A substitutional Pt impurity at the Ni site (Pt_{Ni}) in Ti-Ni compound Ti₂Ni (Fd3̄m, cubic) (1 of 8 replaced) was studied in DFT-PBEsol, where its D(E) averaged from about 0.4 eV below to about 0.4 eV above EF equals 1.432 states/eV per atom. A substitutional Sn impurity at the Sb site (Sn_{Sb}) (next to 1 Al, 2 Ga and 1 In) in indium gallium aluminum antimonide (InGa₄AlSb₆) (P2, monoclinic) (1 of 24 replaced) was studied in DFT-HSE06 (remark: doubtful: the k-mesh, or the interpolation on it, may be too coarse), where its calculated largest Eg near the Fermi energy equals 0.710 eV.